Crystal  System  Functional  Remark  Binding energy of H referenced to interstitial H (2.3 Å into the amorphous SiO2), Fermi energy at the VBM of Si, positive = bound [eV]  Energy gained by binding H, relative to interstitial H 2.3 Å into a-SiO2, for EF at the centre of the Si gap [eV]
an O vacancy with added H near the interface of SiO2 on Si(001)  0.3 Å into the Si from interface 1  DFT (r2SCAN)  one site in one model; not checked against measurements  0.72  0.58